Compound	Space group	Functional	Density [g/cm³]	Mean distance to the nearest neighbour [Å]	Lattice constant a [Å]	Lattice constant c [Å]	Mean distance from the Ge site to its 14 nearest neighbours [Å]
MnCoGe	I4mm	DFT-PBEsol	8.872	2.439	2.816	8.806	2.632